{"compound": "Ta₆CN₅", "space_group": "Amm2, orthorhombic", "method": "PET-MAD-S 1.6 (machine-learned potential)", "enthalpy of formation [eV/atom]": -1.15}
{"compound": "NiAuSnBi", "space_group": "P3m1, trigonal", "method": "MACE-MPA-0 (machine-learned potential)", "enthalpy of formation [eV/atom]": -0.14}